Calculations on the etch step *NH + HCl(g) → Cl (on 1 Ti) + *NH-H (HCl splitting its H-Cl bond; once the site has reacted with 1 HCl) on clean TiN(100) (surface area of 1.16 nm² per cell) with transition-state theory on rev-vdW-DF2//r2SCAN+rVV10 (remark: not checked against measurements; a barrierless path may exist) yield a log10(rate/s⁻¹) per free site, from the gas at 1 Torr and 25 °C of 3.6, a log10(rate/s⁻¹) per free site, from the gas at 1 Torr and 250 °C of 3.2, a log10(rate/s⁻¹) per free site, from the gas at 1 Torr and 600 °C of 3.2, a log10 of the surface reaction rate constant in s⁻¹ at 25 °C, from the adsorbed state of 4.9, a log10 of the surface reaction rate constant in s⁻¹ at 250 °C, from the adsorbed state of 8.3 and a log10 of the surface reaction rate constant in s⁻¹ at 600 °C, from the adsorbed state of 10.1.
With r2SCAN+rVV10, we obtain for the N<sub>i</sub> defect in zinc telluride (ZnTe) a nearest-neighbour N–Zn distance, charge state 0 of 1.94 Å, a nearest-neighbour N–Zn distance, charge state -1 of 1.88 Å and a nearest-neighbour N–Zn distance, charge state -3 of 1.94 Å.
Calculations on the reaction CH3C(C)CH3* → CH3C(C)CH2* + H* on Al/Co-terminated CoAl(110) with optB88-vdW//rev-vdW-DF2 (remark: not checked against measurements) yield a ΔE<sub>rxn</sub> (species adsorbed separately) of 0.03 eV.
Calculations on the (Al<sub>Si</sub>–S<sub>O</sub>) defect complex in quartz (silica) [P3<sub>2</sub>21, #154] (defect charge of -1) with r2SCAN yield a mean Bader charge on 2 O atoms at 2.2 Å from the defect centre of -1.62 e, a Bader charge on a single O atom at 2.4 Å from the defect centre of -1.62 e, a Bader charge on a single Si atom at 2.6 Å from the defect centre of 3.11 e, a Bader charge on a single Si atom at 3.1 Å from the defect centre of 3.22 e, a Bader charge on a single O atom at 3.2 Å from the defect centre of -1.62 e and a Bader charge on a single O atom at 3.3 Å from the defect centre of -1.62 e.
With RPBE-D3//r2SCAN+rVV10, we obtain for N2H4 adsorbed on fluorinated monoclinic HfO2(001), with 7.6 bridging F per nm² (coverage 0.95 per nm², intact) (remark: not checked against measurements; one of several forms of this termination; the surface is metastable, as it has a lower form) an adsorption energy (negative if bound) of -1.77 eV.
Calculations on V_O at the I<sub>1</sub> basal-plane stacking fault on (0001) in zinc oxide (ZnO) [P6<sub>3</sub>mc, #186] (defect charge of 0) with r2SCAN (remark: not checked against measurements) yield an E<sub>seg</sub> at the site nearest the fault plane, negative for binding of -0.014 eV.
Calculations on L12 ScRh<sub>3</sub> (J ⟂ [100] within the (001) surface plane, single crystal, Fuchs-Sondheimer-type diffuse surfaces with p = 0) with r2SCAN + a Boltzmann size-effect model (remark: not checked against measurements; its bulk resistivity comes from a calculation that missed its lab check) yield a 295 K resistivity of a square nanowire, 5 nm × 5 nm cross-section of 31.2 μΩ-cm, a 295 K resistivity of a square nanowire, 10 nm × 10 nm cross-section of 22.6 μΩ-cm and a 295 K resistivity of a square nanowire, 20 nm × 20 nm cross-section of 18.3 μΩ-cm.
With PBE0-D3(BJ)//ωB97X-D3(BJ), we obtain for gaseous WF2Cl⁻ (triplet, anion of: chlorodifluorotungsten) an electronic spin-state splitting E<sub>quintet</sub> − E<sub>triplet</sub> of 0.02 eV.
Calculations on an O atom (bonded to 3 Ga at 1.84 to 1.96 Å) (the higher in coupling of 2 such) in amorphous In-Ga oxide (In:Ga = 1:2) (defect-free, quenched sample 2) with r2SCAN (remark: such values missed their lab check; a learned potential made the glass) yield a ¹⁷O quadrupolar coupling constant C_Q of 6.40 MHz and a η<sub>Q</sub> of 0.45.
Calculations on the reaction La(CH3COO)2* + F* + CH3COOH(g) → La(CH3COO)3* + HF(g) at a top La atom (originally bonded to 9 F) on LaF<sub>3</sub>(0001) (surface area of 1.33 nm² per cell) with ωB97M-V//r2SCAN+rVV10 (remark: not checked against measurements) yield a ΔE<sub>uptake</sub> of the ligand of -0.19 eV.
With harmonic transition-state theory on rev-vdW-DF2, we obtain for Ru(OH)* → RuO* + H* on Ru(10-11) (remark: this method missed its lab check on barriers; a much lower path may exist) a log10 of the forward rate constant in s⁻¹ at 200 °C of -0.3, a log10 of the forward rate constant in s⁻¹ at 300 °C of 1.7, a log10 of the forward rate constant in s⁻¹ at 400 °C of 3.2 and a log₁₀(k_−1/s⁻¹), reverse step, per site with θ = 1 for each reacting adsorbate, T = 300 °C of 1.5.
Calculations on the band of the torsion of CH3 bonded to N (mixed with the rock of CH3 bonded to N; the higher in wavenumber of 2 such; 2 modes per cell) at the reacting site after the step N-H* + HfCp(NMe2)3 → N-Hf(C5H5)(NMe2)2* + HNMe2 on β-Si<sub>3</sub>N<sub>4</sub>(0001) surface terminated with 6.0 NH<sub>2</sub> and 6.0 NH per nm² (in-plane cell area of 1.5 nm²) with r2SCAN+rVV10 (remark: such values missed their lab check in r2SCAN+rVV10; the product may have lower forms; less sure, as it couples to atoms that were held) yield an intensity-weighted band center in the harmonic approximation of 362 cm⁻¹ and a harmonic frequency with H replaced by D of 304 cm⁻¹.